Simulation summary

diffusion of the Co self-interstitial along the Σ5 (310)[001] symmetric tilt grain boundary in fluorite CoSi2 was studied in PBEsol (remark: not checked against measurements), where its E_segr vs the same defect in bulk CoSi2 (<0 = bound) equals -0.13 eV.

diffusion of the Co self-interstitial along the coincidence interface of Si-terminated CoSi2(111) with β-Si3N4(0001) (4:1 heterointerface supercell, azimuthal angle 0°, misfit strain of -1.2% and -1.2% accommodated in Si3N4) was studied in r2SCAN (remark: this method missed its lab check; an idealized interface; not relaxed in its magnetic state), where its E_segr vs the same defect in bulk CoSi2 (<0 = bound) equals 0.19 eV.

diffusion of the Si vacancy along the coincidence interface of Si-terminated CoSi2(111) with Si-terminated 3C-SiC(111) (9:13 heterointerface supercell, azimuthal angle 13.9°, misfit strain of 1.5% and 1.5% accommodated in SiC) was studied in RPBE (remark: the same calculation in r2SCAN missed its lab check; an idealized interface), where its E_segr vs the same defect in bulk CoSi2 (<0 = bound) equals -0.71 eV.

diffusion of the Co vacancy along the coincidence interface of Si-terminated CoSi2(111) with N-terminated WC-type TaN(0001) (7:12 heterointerface supercell, azimuthal angle 10.9°, misfit strain of -2.2% and -2.2% accommodated in TaN) was studied in RPBE (remark: the same calculation in r2SCAN missed its lab check; an idealized interface; a lower structure may exist; the clean interface may be only metastable), where its E_segr vs the same defect in bulk CoSi2 (<0 = bound) equals -1.29 eV.